DFT results

ωB97X-D3(BJ) run on gas-phase proton-transfer reaction W(OH)Cl₅ + H₂O → W(OH)₂Cl₄ + HCl finished: reaction entropy ΔS_r (298 K, 1 bar) = -12.9 J/(mol K), ΔZPVE from reactants to products = -4.5 kJ mol⁻¹
ωB97X-D3(BJ) run on gas-phase protolysis Pt(CH3)3Cp + CH3OH → Pt(CH3O)(CH3)2Cp + CH4 finished: reaction entropy ΔS_r (298 K, 1 bar) = -37.3 J/(mol K)
ωB97X-D3(BJ) run on metathesis reaction PtH(CH₃)(CO)₂ + SiH₄ → PtH₂(CO)₂ + SiH₃CH₃ in the gas phase finished: reaction entropy ΔS_r (298 K, 1 bar) = 7.9 J/(mol K), ΔZPVE from reactants to products = 1.7 kJ mol⁻¹
PBE0-D3(BJ) run on the gas-phase reaction NbCl5(NMe3) → NbCl5 + NMe3 (remark: not checked against measurements) finished: ΔrS(298 K, 1 bar) = 157 J/(mol K)
ωB97X-D3(BJ) run on gas-phase proton-transfer reaction SiFI₃ + HI → SiI₄ + HF finished: reaction entropy ΔS_r (298 K, 1 bar) = -19.6 J/(mol K), ΔZPVE from reactants to products = 5.0 kJ mol⁻¹
ωB97X-D3(BJ) run on the gas-phase reaction CoCp2 + Si(OCH3)(OSiH3)3 → Co(CH3O)Cp + Si(OSiH3)3(cyclo[CHCHCHCHCH]), second reactant: a molecular model of a methoxy group; surface modeled: silica finished: reaction entropy ΔS_r (298 K, 1 bar) = 20.4 J/(mol K), ΔZPVE from reactants to products = -2.0 kJ mol⁻¹
ωB97X-D3(BJ) run on gas-phase proton-transfer ligand exchange between WOF₄ and HN(CH₃)₂ forming WO(N(CH₃)₂)F₃ + HF finished: reaction entropy ΔS_r (298 K, 1 bar) = -11.3 J/(mol K), ΔZPVE from reactants to products = -9.1 kJ mol⁻¹
ωB97X-D3(BJ) run on metathesis reaction Sn(CH₃)₄ + AlCl₃ → Sn(CH₃)₃Cl + Al(CH₃)Cl₂ in the gas phase finished: reaction entropy ΔS_r (298 K, 1 bar) = 27.1 J/(mol K), ΔZPVE from reactants to products = -0.9 kJ mol⁻¹
ωB97X-D3(BJ) run on gas-phase reaction MoH2Cp2 + C6H5OH → MoH2(OC6H5)Cp + CpH, second reactant: a molecular model of a phenolic hydroxyl; surface modeled: an oxidised carbon mask, or a resist finished: reaction entropy ΔS_r (298 K, 1 bar) = 32.0 J/(mol K), ΔZPVE from reactants to products = -8.2 kJ mol⁻¹
ωB97X-D3(BJ) run on gas-phase insertion Al(CH3CH(CH3)O)(CH3)2 + SiHCl → Al(CH3CH(CH3)O)(SiHClCH3)(CH3) finished: reaction entropy ΔS_r (298 K, 1 bar) = -189.9 J/(mol K), ΔZPVE from reactants to products = 14.0 kJ mol⁻¹
ωB97X-D3(BJ) run on the gas-phase abstraction Ru(CH2CHCHCH2)(PhEt) + O → Ru(cyclo[C(CHCH3)CHCHCHCHCH])(CH2CHCHCH2) + OH, PhEt: ethylbenzene finished: reaction entropy ΔS_r (298 K, 1 bar) = 28.7 J/(mol K), ΔZPVE from reactants to products = -14.9 kJ mol⁻¹
ωB97X-D3(BJ) run on the gas-phase protolysis Co(tmeda)Cl2 + HN(CH3)2 → Co(N(CH3)2)(tmeda)Cl + HCl, tmeda: tetramethylethylenediamine finished: reaction entropy ΔS_r (298 K, 1 bar) = -22.8 J/(mol K), ΔZPVE from reactants to products = -15.9 kJ mol⁻¹